First-principles data

* ZnS (P3m1): r2SCAN strongest infrared line 274 cm-1, strongest infrared line's intensity 337 km/mol, total infrared intensity 535 km/mol, highest polar longitudinal frequency 343 cm-1; vs expt.: ZnS (zincblende, F-43m): zone-centre LO phonon = 350 cm⁻¹
* MgPSeS2 (C2/m), at 300 K: r2SCAN+rVV10 cubic forces at classical thermal displacements percent of harmonic 16, four phonon percent of heat carrying phonons scattering 6, tunnelling percent of conductivity 2
* Ti4AuInN2 (P-6m2): r2SCAN phonon-limited resistivity at 300 K 38 μΩ cm
* Al2Ge2O7 (C2/c), valence-band holes: HSE06 + spin-orbit coupling (remark: The holes are so heavy that they may hop rather than move in bands, which the calculation assumes) Seebeck coefficient at 600 K (doping 1e+18 per cm³) 804 μV/K, Seebeck coefficient at 600 K (doping 1e+19 per cm³) 606 μV/K, Seebeck coefficient at 600 K (doping 1e+20 per cm³) 408 μV/K, Seebeck coefficient at 600 K (doping 1e+21 per cm³) 216 μV/K
* SrLu2O4 (Pnma): r2SCAN (remark: without LO-TO splitting) highest zone-center phonon 621 cm⁻¹
* SrZrV2O8 (P-3m1): r2SCAN (remark: has imaginary modes; without LO-TO splitting) highest zone-center phonon 981 cm⁻¹
* SrAgScSe2S (Cmcm): r2SCAN rms displacement along one axis at 0 K (Ag) 0.046 Å, rms displacement along one axis at 0 K (Sr) 0.047 Å, rms displacement along one axis at 0 K (Sc) 0.053 Å, rms displacement along one axis at 0 K (Se) 0.044 Å, rms displacement along one axis at 0 K (S) 0.054 Å
* Zn2Ta2O7 (C2/c), electron transport: r2SCAN + spin-orbit coupling Seebeck coefficient at 900 K (doping 1e+18 per cm³) -728 μV/K, Seebeck coefficient at 900 K (doping 1e+19 per cm³) -530 μV/K, Seebeck coefficient at 900 K (doping 1e+20 per cm³) -333 μV/K, Seebeck coefficient at 900 K (doping 1e+21 per cm³) -143 μV/K
* Sr4PBr5 (C2/m), temp. 300 K: r2SCAN+rVV10 median free path (heat carriers) 9.6 nm, median speed (heat carriers) 1.4 km/s, median lifetime (heat carriers) 7.1 ps
* Pb6S5 (C2/m), valence-band holes: HSE06 + spin-orbit coupling Seebeck coefficient at 600 K (doping 1e+18 per cm³) -14 μV/K, Seebeck coefficient at 600 K (doping 1e+19 per cm³) -12 μV/K, Seebeck coefficient at 600 K (doping 1e+20 per cm³) 9 μV/K, Seebeck coefficient at 600 K (doping 1e+21 per cm³) 46 μV/K
* K2HfF6 (C2/c), electrons: HSE06 + spin-orbit coupling Seebeck coefficient at 900 K (doping 1e+18 per cm³) -787 μV/K, Seebeck coefficient at 900 K (doping 1e+19 per cm³) -589 μV/K, Seebeck coefficient at 900 K (doping 1e+20 per cm³) -390 μV/K, Seebeck coefficient at 900 K (doping 1e+21 per cm³) -192 μV/K
* Cu2CdSiSeS3 (Cm), valence-band holes: r2SCAN + spin-orbit coupling (remark: The undoped crystal's own electrons and holes change the coefficient by 10 μV/K or more up to 10¹⁸ per cm³ at 900 K, and the second set's often at heavier doping and lower temperature too. Those values hang on the gap, and on giving electrons and holes the same relaxation time. r2SCAN usually makes a gap too narrow. HSE06 gives these bands a gap of 2.08 eV) highest power factor over relaxation time (300 K) 29 ×10¹⁰ W/(m K² s), highest power factor over relaxation time (600 K) 64 ×10¹⁰ W/(m K² s), highest power factor over relaxation time (900 K) 81 ×10¹⁰ W/(m K² s)
* Sr2TaN3 (C2/c), valence-band holes: r2SCAN + spin-orbit coupling Seebeck coefficient at 300 K (doping 1e+18 per cm³) 676 μV/K, Seebeck coefficient at 300 K (doping 1e+19 per cm³) 478 μV/K, Seebeck coefficient at 300 K (doping 1e+20 per cm³) 284 μV/K, Seebeck coefficient at 300 K (doping 1e+21 per cm³) 106 μV/K
* Ta2Se (P4/nmm), Se 3d core level, reference: 2H-NbSe2, in space group 194: r2SCAN binding energy from the Fermi level 55.12 eV, binding energy shift 2.02 eV, initial state part of the shift 1.83 eV, screening part of the shift 0.19 eV
* Heusler NdAg2In: r2SCAN superconducting gap without 4f moments 0.037 meV, London penetration depth without 4f moments 53 nm, coherence length without 4f moments 2800 nm, Sommerfeld coefficient with phonon enhancement 4.6 mJ/(K² mol of formula units), states of both spins at Fermi level 0.34 per eV per atom, plasma energy 4.5 eV
* Ca7H12Cl2 (P-6), holes: HSE06 + spin-orbit coupling highest power factor over relaxation time (300 K) 14 ×10¹⁰ W/(m K² s), highest power factor over relaxation time (600 K) 25 ×10¹⁰ W/(m K² s), highest power factor over relaxation time (900 K) 33 ×10¹⁰ W/(m K² s)